Relaxed structures from a DFT study of these cases, among others:
- the reaction 1/2 F2(g) → F(surface) on initially bare Mo(100), after adsorbing 1.3 F per nm²
- the reaction F(g) → F(surface) on initially bare Mo(100), after adsorbing 1.3 F per nm²
- the reaction HF(g) → F(surface) + 1/2 H2(g) on initially bare Mo(100), after adsorbing 1.3 F per nm²
- the removal of one surface atom as Mo(g) on initially bare Mo(100), after adsorbing 1.3 F per nm²
- the removal of one surface atom as Mo(g) on bare Mo(100)
- the reaction 1/2 F2(g) → F(surface) on initially bare Mo(100), after adsorbing 2.5 F per nm²
- the reaction F(g) → F(surface) on initially bare Mo(100), after adsorbing 2.5 F per nm²
- the reaction HF(g) → F(surface) + 1/2 H2(g) on initially bare Mo(100), after adsorbing 2.5 F per nm²

They can include metastable forms and reference structures, such as a clean host or a free molecule. Learned potentials proposed many of the starting structures, and made any amorphous part.

The surface at one coverage (FMo56, net moment 6.7 μB), relaxed in r2SCAN+rVV10 with the first 16 atoms held:
57
Lattice="8.8926 0 0 0 8.8926 0 0 0 29" pbc="T T F"
Mo 2.223 0 2
Mo 6.67 0 2
Mo 0 2.223 2
Mo 4.446 2.223 2
Mo 2.223 4.446 2
Mo 6.67 4.446 2
Mo 0 6.67 2
Mo 4.446 6.67 2
Mo 0 0 3.572
Mo 4.446 0 3.572
Mo 2.223 2.223 3.572
Mo 6.67 2.223 3.572
Mo 0 4.446 3.572
Mo 4.446 4.446 3.572
Mo 2.223 6.67 3.572
Mo 6.67 6.67 3.572
Mo 0 2.223 5.12
Mo 4.447 2.225 5.119
Mo 2.223 4.444 5.119
Mo 6.67 4.446 5.12
Mo 0.001 6.672 5.12
Mo 4.446 6.671 5.122
Mo 2.224 8.891 5.122
Mo 6.669 8.89 5.12
Mo 4.447 0.001 6.702
Mo 8.892 0 6.707
Mo 2.223 2.223 6.704
Mo 6.67 2.224 6.705
Mo 4.447 4.447 6.704
Mo 8.892 4.446 6.704
Mo 2.223 6.668 6.702
Mo 6.67 6.67 6.707
Mo 0.004 2.225 8.27
Mo 4.443 2.227 8.26
Mo 2.227 4.443 8.26
Mo 6.665 4.444 8.27
Mo -0.001 6.674 8.269
Mo 4.448 6.672 8.276
Mo 2.222 8.89 8.276
Mo 6.67 8.888 8.269
Mo 6.663 2.217 9.84
Mo 0.006 4.452 9.839
Mo 4.452 0.017 9.854
Mo 8.89 0.04 9.87
Mo 2.225 2.211 9.861
Mo 4.444 4.458 9.861
Mo 6.673 6.629 9.87
Mo 2.217 6.653 9.854
Mo 4.424 2.453 11.29
Mo 2.244 4.216 11.29
Mo 0.009 6.932 11.295
Mo 4.412 6.904 11.303
Mo 6.662 8.63 11.295
Mo 2.259 8.658 11.303
Mo 8.819 2.506 11.373
Mo 6.742 4.164 11.374
F 7.78 3.333 13.04

The surface at one coverage (F2Mo56, net moment 7 μB), relaxed in r2SCAN+rVV10 with the first 16 atoms held:
58
Lattice="8.8926 0 0 0 8.8926 0 0 0 29" pbc="T T F"
Mo 2.223 0 2
Mo 6.67 0 2
Mo 0 2.223 2
Mo 4.446 2.223 2
Mo 2.223 4.446 2
Mo 6.67 4.446 2
Mo 0 6.67 2
Mo 4.446 6.67 2
Mo 0 0 3.572
Mo 4.446 0 3.572
Mo 2.223 2.223 3.572
Mo 6.67 2.223 3.572
Mo 0 4.446 3.572
Mo 4.446 4.446 3.572
Mo 2.223 6.67 3.572
Mo 6.67 6.67 3.572
Mo -0.001 2.224 5.122
Mo 4.445 2.224 5.12
Mo 2.223 4.445 5.118
Mo 6.67 4.444 5.118
Mo 0 6.673 5.119
Mo 4.447 6.672 5.118
Mo 2.223 8.89 5.121
Mo 6.672 8.891 5.121
Mo 0.002 0.002 6.707
Mo 2.221 2.22 6.708
Mo 6.668 2.223 6.706
Mo 0 4.445 6.706
Mo 4.442 4.444 6.7
Mo 2.223 6.67 6.708
Mo 6.672 6.669 6.701
Mo 4.446 8.89 6.707
Mo 6.672 0.014 8.264
Mo 4.448 2.207 8.264
Mo 8.88 2.229 8.273
Mo 2.208 4.437 8.262
Mo 6.673 4.442 8.26
Mo 0.01 6.677 8.264
Mo 4.447 6.674 8.264
Mo 2.233 8.884 8.276
Mo 2.206 2.209 9.844
Mo 4.436 4.431 9.805
Mo 6.686 6.687 9.832
Mo 0.016 0.022 9.863
Mo 4.459 0.011 9.88
Mo 6.649 2.221 9.883
Mo 8.866 4.47 9.869
Mo 2.242 6.615 9.874
Mo 4.349 2.483 11.345
Mo 8.792 2.493 11.312
Mo 6.609 4.351 11.339
Mo 4.5 6.775 11.334
Mo 0.04 6.904 11.289
Mo 2.309 8.606 11.307
Mo 6.74 8.699 11.285
Mo 2.258 4.147 11.369
F 5.547 5.554 12.753
F 3.369 3.41 13.008

The surface at one coverage (F2Mo56, net moment 7.1 μB), relaxed in r2SCAN+rVV10 with the first 16 atoms held:
58
Lattice="8.8926 0 0 0 8.8926 0 0 0 29" pbc="T T F"
Mo 2.223 0 2
Mo 6.67 0 2
Mo 0 2.223 2
Mo 4.446 2.223 2
Mo 2.223 4.446 2
Mo 6.67 4.446 2
Mo 0 6.67 2
Mo 4.446 6.67 2
Mo 0 0 3.572
Mo 4.446 0 3.572
Mo 2.223 2.223 3.572
Mo 6.67 2.223 3.572
Mo 0 4.446 3.572
Mo 4.446 4.446 3.572
Mo 2.223 6.67 3.572
Mo 6.67 6.67 3.572
Mo 2.224 0.001 5.117
Mo 6.672 0 5.12
Mo 4.444 2.224 5.115
Mo 8.891 2.222 5.122
Mo 2.225 4.447 5.121
Mo 6.673 4.446 5.118
Mo 4.445 6.67 5.116
Mo 8.891 6.668 5.12
Mo 4.445 0.003 6.705
Mo 8.889 0 6.703
Mo 2.219 2.225 6.707
Mo 6.668 2.224 6.709
Mo 0 4.443 6.708
Mo 4.445 4.446 6.708
Mo 2.222 6.671 6.705
Mo 6.668 6.666 6.703
Mo 2.209 0.004 8.249
Mo 4.433 2.234 8.256
Mo 8.889 2.212 8.273
Mo 6.676 4.436 8.265
Mo 2.231 4.455 8.271
Mo 0.012 6.666 8.262
Mo 4.44 6.671 8.255
Mo 6.669 8.892 8.275
Mo 4.418 0.022 9.835
Mo 6.672 6.649 9.836
Mo 2.202 2.231 9.864
Mo 6.621 2.205 9.87
Mo 0.028 4.434 9.86
Mo 4.458 4.462 9.868
Mo 2.225 6.693 9.882
Mo 0.006 8.879 9.874
Mo 2.367 0.038 11.261
Mo 8.612 2.124 11.314
Mo 6.93 4.412 11.292
Mo 2.447 4.547 11.295
Mo 8.686 6.627 11.289
Mo 4.391 6.738 11.33
Mo 6.781 8.827 11.345
Mo 4.217 2.276 11.399
F 5.547 7.776 12.773
F 4.263 2.213 13.298

The surface at one coverage (F2Mo56, net moment 6.8 μB), relaxed in r2SCAN+rVV10 with the first 16 atoms held:
58
Lattice="8.8926 0 0 0 8.8926 0 0 0 29" pbc="T T F"
Mo 2.223 0 2
Mo 6.67 0 2
Mo 0 2.223 2
Mo 4.446 2.223 2
Mo 2.223 4.446 2
Mo 6.67 4.446 2
Mo 0 6.67 2
Mo 4.446 6.67 2
Mo 0 0 3.572
Mo 4.446 0 3.572
Mo 2.223 2.223 3.572
Mo 6.67 2.223 3.572
Mo 0 4.446 3.572
Mo 4.446 4.446 3.572
Mo 2.223 6.67 3.572
Mo 6.67 6.67 3.572
Mo 2.223 0.003 5.122
Mo 6.67 0.004 5.122
Mo 0 2.22 5.121
Mo 4.446 2.22 5.122
Mo 2.223 4.447 5.12
Mo 6.67 4.447 5.12
Mo 0 6.669 5.12
Mo 4.446 6.669 5.12
Mo 0 0 6.706
Mo 4.447 0 6.705
Mo 2.223 2.223 6.706
Mo 6.669 2.223 6.706
Mo 0.001 4.447 6.705
Mo 4.447 4.447 6.705
Mo 2.222 6.669 6.705
Mo 6.668 6.669 6.705
Mo 2.224 0.003 8.274
Mo 6.67 0.003 8.274
Mo -0.001 2.22 8.274
Mo 4.446 2.22 8.273
Mo 2.223 4.448 8.264
Mo 6.669 4.448 8.263
Mo 0 6.668 8.264
Mo 4.447 6.668 8.264
Mo 4.439 4.444 9.844
Mo 8.886 4.445 9.844
Mo 2.231 6.672 9.844
Mo 6.676 6.672 9.844
Mo 2.224 2.259 9.866
Mo 6.671 2.259 9.866
Mo 4.445 8.857 9.866
Mo 8.892 8.857 9.866
Mo 2.203 0.252 11.293
Mo 6.649 0.251 11.293
Mo 0.02 1.973 11.293
Mo 4.466 1.974 11.292
Mo 2.123 4.72 11.37
Mo 6.568 4.718 11.369
Mo 0.102 6.395 11.369
Mo 4.549 6.396 11.369
F 1.114 5.559 13.046
F 5.558 5.558 13.045

The surface at one coverage (F4Mo56, net moment 9.2 μB), relaxed in r2SCAN+rVV10 with the first 16 atoms held:
60
Lattice="8.8926 0 0 0 8.8926 0 0 0 29" pbc="T T F"
Mo 2.223 0 2
Mo 6.67 0 2
Mo 0 2.223 2
Mo 4.446 2.223 2
Mo 2.223 4.446 2
Mo 6.67 4.446 2
Mo 0 6.67 2
Mo 4.446 6.67 2
Mo 0 0 3.572
Mo 4.446 0 3.572
Mo 2.223 2.223 3.572
Mo 6.67 2.223 3.572
Mo 0 4.446 3.572
Mo 4.446 4.446 3.572
Mo 2.223 6.67 3.572
Mo 6.67 6.67 3.572
Mo 2.223 0 5.116
Mo 6.67 0 5.116
Mo 0 2.223 5.116
Mo 4.446 2.223 5.116
Mo 2.223 4.446 5.116
Mo 6.669 4.446 5.116
Mo 0 6.67 5.116
Mo 4.446 6.67 5.116
Mo 0 0 6.711
Mo 4.446 0 6.712
Mo 2.223 2.223 6.711
Mo 6.67 2.223 6.712
Mo 0 4.446 6.712
Mo 4.446 4.446 6.711
Mo 2.223 6.669 6.712
Mo 6.67 6.669 6.711
Mo 2.211 0.012 8.256
Mo 0.012 2.211 8.256
Mo 4.434 2.235 8.256
Mo 2.236 4.434 8.256
Mo 6.657 4.458 8.256
Mo 4.459 6.657 8.256
Mo 8.88 6.682 8.256
Mo 6.682 8.88 8.256
Mo 4.446 0 9.829
Mo 6.67 2.223 9.829
Mo -0.001 4.447 9.829
Mo 2.223 6.669 9.829
Mo 0 0 9.892
Mo 2.223 2.224 9.892
Mo 4.447 4.446 9.892
Mo 6.669 6.67 9.892
Mo 6.647 0.024 11.309
Mo 4.467 2.201 11.31
Mo 8.869 2.244 11.31
Mo 6.693 4.425 11.31
Mo 2.202 4.469 11.31
Mo 0.022 6.646 11.31
Mo 4.422 6.691 11.309
Mo 2.246 8.872 11.31
F 5.556 1.111 12.763
F 7.78 3.333 12.763
F 1.111 5.556 12.763
F 3.333 7.78 12.763

The surface at one coverage (F6Mo56, net moment 7.6 μB), relaxed in r2SCAN+rVV10 with the first 16 atoms held:
62
Lattice="8.8926 0 0 0 8.8926 0 0 0 29" pbc="T T F"
Mo 2.223 0 2
Mo 6.67 0 2
Mo 0 2.223 2
Mo 4.446 2.223 2
Mo 2.223 4.446 2
Mo 6.67 4.446 2
Mo 0 6.67 2
Mo 4.446 6.67 2
Mo 0 0 3.572
Mo 4.446 0 3.572
Mo 2.223 2.223 3.572
Mo 6.67 2.223 3.572
Mo 0 4.446 3.572
Mo 4.446 4.446 3.572
Mo 2.223 6.67 3.572
Mo 6.67 6.67 3.572
Mo 6.669 0.003 5.114
Mo 0 2.22 5.114
Mo 4.447 2.225 5.119
Mo 2.223 4.445 5.119
Mo 6.669 4.449 5.114
Mo 0 6.666 5.114
Mo 4.447 6.671 5.119
Mo 2.223 8.891 5.119
Mo 4.448 0.005 6.707
Mo 2.222 2.218 6.707
Mo 6.671 2.229 6.721
Mo 8.891 4.44 6.721
Mo 4.448 4.451 6.707
Mo 2.222 6.664 6.707
Mo 6.671 6.676 6.721
Mo 8.891 8.886 6.721
Mo 6.673 0.016 8.25
Mo 8.889 2.207 8.25
Mo 6.673 4.462 8.25
Mo 8.889 6.654 8.25
Mo 4.452 2.238 8.254
Mo 2.217 4.431 8.254
Mo 4.452 6.685 8.254
Mo 2.217 8.877 8.254
Mo 4.451 0.025 9.836
Mo 2.219 2.198 9.836
Mo 4.451 4.471 9.836
Mo 2.219 6.645 9.836
Mo 6.68 2.28 9.871
Mo 8.882 4.39 9.871
Mo 6.68 6.726 9.871
Mo 8.882 8.836 9.871
Mo 6.501 0.343 11.342
Mo 0.169 1.881 11.341
Mo 6.501 4.789 11.342
Mo 0.169 6.327 11.341
Mo 4.331 2.272 11.404
Mo 2.338 4.398 11.403
Mo 4.331 6.718 11.404
Mo 2.338 8.844 11.403
F 1.246 1.074 12.897
F 5.422 1.149 12.898
F 3.333 3.334 12.898
F 1.246 5.521 12.897
F 5.422 5.594 12.898
F 3.334 7.781 12.898

The surface at one coverage (F8Mo56, net moment 7.9 μB), relaxed in r2SCAN+rVV10 with the first 16 atoms held:
64
Lattice="8.8926 0 0 0 8.8926 0 0 0 29" pbc="T T F"
Mo 2.223 0 2
Mo 6.67 0 2
Mo 0 2.223 2
Mo 4.446 2.223 2
Mo 2.223 4.446 2
Mo 6.67 4.446 2
Mo 0 6.67 2
Mo 4.446 6.67 2
Mo 0 0 3.572
Mo 4.446 0 3.572
Mo 2.223 2.223 3.572
Mo 6.67 2.223 3.572
Mo 0 4.446 3.572
Mo 4.446 4.446 3.572
Mo 2.223 6.67 3.572
Mo 6.67 6.67 3.572
Mo 2.223 0 5.12
Mo 6.669 0 5.12
Mo 0 2.223 5.12
Mo 4.446 2.224 5.12
Mo 2.223 4.447 5.12
Mo 6.669 4.447 5.12
Mo 0 6.67 5.12
Mo 4.446 6.67 5.12
Mo 0 -0.001 6.711
Mo 4.447 -0.001 6.711
Mo 2.224 2.222 6.711
Mo 6.67 2.222 6.711
Mo 0.001 4.446 6.711
Mo 4.447 4.445 6.711
Mo 2.224 6.669 6.711
Mo 6.67 6.669 6.711
Mo 2.223 0 8.258
Mo 6.669 0 8.258
Mo 0 2.223 8.258
Mo 4.446 2.223 8.258
Mo 2.223 4.446 8.258
Mo 6.669 4.446 8.258
Mo 0 6.67 8.258
Mo 4.446 6.67 8.258
Mo 0 0 9.838
Mo 4.446 0 9.838
Mo 2.223 2.223 9.838
Mo 6.669 2.223 9.838
Mo 0 4.446 9.838
Mo 4.446 4.446 9.838
Mo 2.223 6.67 9.838
Mo 6.669 6.67 9.838
Mo 2.221 0.002 11.361
Mo 6.667 0.002 11.361
Mo 4.444 2.225 11.361
Mo 8.89 2.225 11.361
Mo 2.221 4.449 11.361
Mo 6.667 4.449 11.361
Mo 4.444 6.672 11.361
Mo 8.89 6.672 11.361
F 1.109 1.112 12.769
F 5.558 1.115 12.769
F 3.332 3.335 12.769
F 7.781 3.338 12.769
F 1.111 5.561 12.769
F 5.554 5.558 12.769
F 3.335 7.784 12.769
F 7.778 7.781 12.769

The surface at one coverage (F12Mo56, net moment 7 μB), relaxed in r2SCAN+rVV10 with the first 16 atoms held:
68
Lattice="8.8926 0 0 0 8.8926 0 0 0 29" pbc="T T F"
Mo 2.223 0 2
Mo 6.67 0 2
Mo 0 2.223 2
Mo 4.446 2.223 2
Mo 2.223 4.446 2
Mo 6.67 4.446 2
Mo 0 6.67 2
Mo 4.446 6.67 2
Mo 0 0 3.572
Mo 4.446 0 3.572
Mo 2.223 2.223 3.572
Mo 6.67 2.223 3.572
Mo 0 4.446 3.572
Mo 4.446 4.446 3.572
Mo 2.223 6.67 3.572
Mo 6.67 6.67 3.572
Mo 2.224 0 5.131
Mo 6.669 -0.001 5.131
Mo 0.001 2.224 5.131
Mo 4.446 2.222 5.131
Mo 2.222 4.445 5.131
Mo 6.671 4.447 5.131
Mo 4.447 6.67 5.131
Mo 8.892 6.668 5.131
Mo 0 0 6.7
Mo 4.446 0 6.707
Mo 2.224 2.223 6.707
Mo 6.67 2.224 6.7
Mo 0 4.446 6.708
Mo 4.446 4.446 6.7
Mo 2.223 6.669 6.7
Mo 6.669 6.67 6.708
Mo 2.225 0.001 8.275
Mo 0.002 2.224 8.275
Mo 4.446 2.221 8.275
Mo 2.222 4.444 8.275
Mo 6.671 4.448 8.275
Mo 4.447 6.671 8.275
Mo 8.891 6.668 8.275
Mo 6.668 8.891 8.275
Mo 0.001 0 9.802
Mo 4.446 0 9.823
Mo 2.224 2.223 9.822
Mo 6.67 2.223 9.802
Mo 0 4.446 9.822
Mo 4.447 4.446 9.802
Mo 2.223 6.669 9.801
Mo 6.67 6.67 9.824
Mo 6.737 0.067 11.423
Mo 8.828 2.156 11.423
Mo 4.516 2.288 11.423
Mo 6.603 4.381 11.423
Mo 2.29 4.511 11.423
Mo 4.38 6.602 11.423
Mo 0.065 6.736 11.423
Mo 2.158 8.823 11.423
F 3.337 1.109 12.653
F 1.113 3.334 12.654
F 7.78 5.559 12.654
F 5.557 7.782 12.653
F 0.876 0.874 12.753
F 5.797 1.349 12.755
F 7.547 3.099 12.754
F 3.572 3.57 12.753
F 5.322 5.322 12.755
F 1.347 5.792 12.753
F 3.098 7.542 12.755
F 8.017 8.017 12.755

The surface at one coverage (F16Mo56, net moment 5.7 μB), relaxed in r2SCAN+rVV10 with the first 16 atoms held:
72
Lattice="8.8926 0 0 0 8.8926 0 0 0 29" pbc="T T F"
Mo 2.223 0 2
Mo 6.67 0 2
Mo 0 2.223 2
Mo 4.446 2.223 2
Mo 2.223 4.446 2
Mo 6.67 4.446 2
Mo 0 6.67 2
Mo 4.446 6.67 2
Mo 0 0 3.572
Mo 4.446 0 3.572
Mo 2.223 2.223 3.572
Mo 6.67 2.223 3.572
Mo 0 4.446 3.572
Mo 4.446 4.446 3.572
Mo 2.223 6.67 3.572
Mo 6.67 6.67 3.572
Mo 0.002 2.218 5.125
Mo 4.448 2.22 5.129
Mo 2.226 4.444 5.133
Mo 6.67 4.444 5.132
Mo 0 6.666 5.127
Mo 4.446 6.672 5.124
Mo 2.221 8.892 5.123
Mo 6.671 8.891 5.139
Mo 4.443 0.007 6.705
Mo 8.885 0 6.708
Mo 2.223 2.227 6.708
Mo 6.666 2.221 6.714
Mo -0.001 4.447 6.699
Mo 4.445 4.446 6.686
Mo 2.221 6.676 6.683
Mo 6.669 6.674 6.692
Mo 6.676 4.426 8.233
Mo 4.471 6.658 8.242
Mo 2.216 0.018 8.252
Mo 4.453 2.228 8.295
Mo 8.869 2.232 8.262
Mo 2.233 4.44 8.274
Mo 8.884 6.661 8.285
Mo 6.672 8.889 8.3
Mo 4.452 0.007 9.824
Mo 8.87 0.009 9.822
Mo 2.229 2.257 9.824
Mo 8.878 4.391 9.812
Mo 4.477 4.474 9.76
Mo 6.655 6.649 9.789
Mo 2.245 6.683 9.755
Mo 6.685 2.198 9.898
Mo 0.079 2.137 11.278
F 7.587 5.367 11.325
Mo 4.373 6.741 11.308
F 5.632 3.588 11.36
Mo 2.153 4.591 11.415
Mo 2.201 8.858 11.401
Mo 0.362 6.548 11.539
Mo 6.537 8.814 11.483
Mo 4.422 1.934 11.6
F 7.779 7.495 12.635
F 3.08 3.235 12.662
F 3.416 5.736 12.741
F 3.492 0.66 12.834
F 1.023 1.145 12.759
F 7.942 3.069 12.828
F 1.536 7.545 12.821
F 5.307 7.706 12.809
F 0.822 5.077 12.976
F 7.154 0.795 13.364
F 5.254 2.357 13.507
Mo 6.996 2.38 14.5
F 6.745 4.142 14.837
F 8.613 2.205 15.365
F 6.172 1.391 15.793

The surface at one coverage (F24Mo56, net moment 12.1 μB), relaxed in r2SCAN+rVV10 with the first 16 atoms held:
80
Lattice="8.8926 0 0 0 8.8926 0 0 0 29" pbc="T T F"
Mo 2.223 0 2
Mo 6.67 0 2
Mo 0 2.223 2
Mo 4.446 2.223 2
Mo 2.223 4.446 2
Mo 6.67 4.446 2
Mo 0 6.67 2
Mo 4.446 6.67 2
Mo 0 0 3.572
Mo 4.446 0 3.572
Mo 2.223 2.223 3.572
Mo 6.67 2.223 3.572
Mo 0 4.446 3.572
Mo 4.446 4.446 3.572
Mo 2.223 6.67 3.572
Mo 6.67 6.67 3.572
Mo 2.223 0 5.11
Mo 6.671 0 5.103
Mo 2.221 4.446 5.101
Mo 6.67 4.446 5.111
Mo 0 2.223 5.165
Mo 4.446 2.223 5.157
Mo 0 6.67 5.164
Mo 4.447 6.669 5.159
Mo 0.006 0 6.704
Mo 4.443 0.002 6.696
Mo 2.22 2.216 6.7
Mo 6.672 2.229 6.696
Mo 4.451 4.446 6.696
Mo 8.887 4.446 6.701
Mo 2.22 6.676 6.698
Mo 6.674 6.664 6.705
Mo 6.678 0 8.201
Mo 2.213 4.445 8.192
Mo 2.215 0.002 8.281
Mo 0.002 2.221 8.348
Mo 4.444 2.224 8.312
Mo 6.68 4.446 8.281
Mo 4.448 6.669 8.319
Mo 8.892 6.671 8.345
Mo 2.242 2.235 9.828
Mo 6.659 2.204 9.806
Mo 4.439 4.448 9.8
Mo 0.003 4.465 9.839
Mo 2.236 6.656 9.817
Mo 6.646 6.686 9.839
Mo 4.458 8.885 9.8
Mo 0 8.889 9.852
Mo 6.644 0.003 11.097
Mo 2.246 4.456 11.083
Mo 6.532 4.477 11.535
Mo 2.344 8.869 11.528
F 6.805 2.488 11.842
F 0.361 0.017 11.926
F 2.214 1.979 11.905
F 8.521 4.525 11.904
F 4.502 4.559 11.906
F 2.325 6.87 11.909
F 4.368 8.654 11.883
F 6.503 6.479 11.956
F 6.986 0.246 13.245
F 4.673 2.022 13.159
F 1.95 4.518 13.166
F 8.648 2.449 13.582
F 2.529 8.845 13.612
F 6.261 4.135 13.66
F 2.113 2.271 14.603
F 8.482 5.209 14.568
Mo 5.535 2.6 14.737
Mo 0.794 3.823 14.687
Mo 7.372 1.365 14.843
F 0.494 0.153 15.301
Mo 2.401 0.496 15.54
F 4.373 1.192 15.615
F 8.419 2.743 15.949
F 1.974 4.531 15.902
F 2.86 7.695 16.057
F 6.814 0.257 16.189
F 5.679 3.56 16.311
F 2.106 1.409 17.103
